[DFT-PBEsol] MoCrC2 (P6_3/mmc, no. 194), vanadium at the Mo position, 1 out of 8: DOS near E_F (about ±0.4 eV) = 0.407 states/eV per atom
[revTPSS] Zr2InC MAX phase (P63/mmc): DOS near E_F (about ±0.4 eV) = 0.333 states/eV per atom
[DFT-PBE] Y2PCl3 (P4/mmm, no. 123), Si(P) center, 1 out of 4: DOS near E_F (about ±0.4 eV) = 0.201 states/eV per atom
[DFT-PBE] ZrBe (C2/m): DOS near E_F (about ±0.4 eV) = 0.672 states/eV per atom, orientationally averaged unscreened plasma frequency = 3.441 eV, bulk resistivity × MFP, directional mean = 15.27 10⁻¹⁶ Ω m²
[DFT-PBE] ordered Hf0.25Zr0.75N (I4/mmm, no. 139), neutral C(i) center, supercell size: 32 atoms: DOS near E_F (about ±0.4 eV) = 0.299 states/eV per atom
[DFT (LDA)] ordered ZrS1.5Te0.5 (P3m1, no. 156), I(S) center (site 1 of 3), 1 in every 12, with +3% equibiaxial strain parallel to (0001) in the ordered crystal's frame (remark: doubtful: the average over energy may be far from the value at the Fermi level itself, and can even change the other way): DOS near E_F (about ±0.4 eV) = 0.484 states/eV per atom
[DFT-PBE] Li2PdAl (F-43m, no. 216) (remark: doubtful): DOS near E_F (about ±0.4 eV) = 0.378 states/eV per atom
[DFT-PBE] Cd3GeS4 (R3m, no. 160), Ga(Ge) center, 1 out of 4: DOS near E_F (about ±0.4 eV) = 0.099 states/eV per atom
[DFT-PBEsol] Na5Cd2As3 (I4/mmm, no. 139): DOS near E_F (about ±0.4 eV) = 0.110 states/eV per atom
[r²SCAN+D3(BJ)] NbMoSe4 (P-6m2), Bi substituting for Se (next to 3 Mo), 6.25% Bi (remark: doubtful): DOS near E_F (about ±0.4 eV) = 0.493 states/eV per atom
[DFT-PBEsol] Cu2Sb (P4/nmm), Au substituting for Cu (9-fold site), 1 in 16: DOS near E_F (about ±0.4 eV) = 0.306 states/eV per atom
[DFT-PBE] PbGe3 (P-4m2), neutral Ge vacancy (next to 4 Ge), 32-atom cell: DOS near E_F (about ±0.4 eV) = 0.360 states/eV per atom
[DFT-PBE] antifluorite diberyllium boride (Fm-3m, no. 225), neutral V(B) center, supercell size: 48 atoms: DOS near E_F (about ±0.4 eV) = 0.244 states/eV per atom
[DFT-PBEsol] Ba2LaCu3O6 (P4/mmm, no. 123): DOS near E_F (about ±0.4 eV) = 0.253 states/eV per atom
[DFT-r2SCAN] ThCo2Si2 (I4/mmm, no. 139): DOS near E_F (about ±0.4 eV) = 0.603 states/eV per atom, largest atomic spin magnetic moment = 0.708 μB
[DFT-PBE] Ti3TaSi8 (Amm2, no. 38), Sb(Si) center (next to 4 Si, 1 Ta and 3 Ti), with 6.25% antimony: DOS near E_F (about ±0.4 eV) = 0.423 states/eV per atom
[r²SCAN+rVV10] PdSb2 (palladium diantimonide) (Pa-3, no. 205), Ge(Sb) center, with 6.25% germanium: DOS near E_F (about ±0.4 eV) = 0.311 states/eV per atom
[r²SCAN+D3(BJ)-ATM] TaMoS2Se2 (P-6m2, no. 187), neutral Se(Mo) center, supercell size: 24 atoms: DOS near E_F (about ±0.4 eV) = 0.481 states/eV per atom
[DFT (LDA)] cubic dititanium carbide: DOS near E_F (about ±0.4 eV) = 0.531 states/eV per atom
[DFT (LDA)] delta-Al3Ni2, neutral V(Ni) center, supercell size: 30 atoms: DOS near E_F (about ±0.4 eV) = 0.294 states/eV per atom
[BLYP] NbWO4 (P-6m2, no. 187), neutral V(O) center (next to 3 W), supercell size: 24 atoms (remark: doubtful): DOS near E_F (about ±0.4 eV) = 0.349 states/eV per atom
[AM05+SOC] VMo3N4 (P-3m1), F substituting for N (next to 6 Mo), under -1% of biaxial strain in the (0001) plane, 25% F: DOS near E_F (about ±0.4 eV) = 0.495 states/eV per atom
[AM05] LiAg3 (P6_3/mmc, no. 194): DOS near E_F (about ±0.4 eV) = 0.298 states/eV per atom
[DFT-PBE] Ge2Sn (P3m1, no. 156), P(Sn) center (site 2 of 2), 1 out of 8: DOS near E_F (about ±0.4 eV) = 0.147 states/eV per atom